First-principles data

cyclo[C(CC)CHCHCHCH]* on Al/Ru-terminated RuAl(110); rev-vdW-DF2 (remark: this method missed its lab check); formation energy referenced to gas-phase CH4 and H2: 7.31 eV